Calculated properties

With PET-MAD-S 1.6 (machine-learned potential), we obtain for CdSb2 (P21/m) a Voigt–Reuss–Hill shear modulus of 18.58 GPa, a Hill-averaged Young's modulus of 47.89 GPa, a Poisson's ratio νH in the Hill approximation of 0.289, a longitudinal wave velocity of the polycrystalline aggregate of 3.003 km s⁻¹, a speed of sound (shear waves, polycrystal) of 1.637 km s⁻¹ and a Debye temperature from elastic constants of 178.1 K. Calculations on ordered W0.25Mo0.75S2 (Pmm2, orthorhombic) with MACE-MPA-0+D3(BJ) (machine-learned potential) yield a Voigt–Reuss–Hill shear modulus of 42.74 GPa, a Hill-averaged Young's modulus of 107.5 GPa and a Poisson's ratio νH in the Hill approximation of 0.257. Calculations on AgCu2Al3 (P4/mmm, tetragonal) with PET-OMat-S (machine-learned potential) yield a Voigt–Reuss–Hill shear modulus of 24.71 GPa, a Hill-averaged Young's modulus of 68.55 GPa, an elastic modulus C11 of 145.7 GPa, an elastic modulus C12 of 88.47 GPa, an elastic modulus C13 of 86.12 GPa and an elastic modulus C33 of 111.1 GPa. Calculations on ZrWN2 (P-3m1) with SevenNet-l3i5 (machine-learned potential) yield a Voigt–Reuss–Hill shear modulus of 108.4 GPa, a Hill-averaged Young's modulus of 292.7 GPa, an elastic modulus C11 of 470.8 GPa, an elastic modulus C12 of 283.2 GPa, an elastic modulus C13 of 220.1 GPa and an elastic modulus C33 of 544.9 GPa.